Computed values

compound  space group  functional  theoretical energy band gap [eV]
Hf3GeO8  P-43m  DD-RSH-CAM  7.14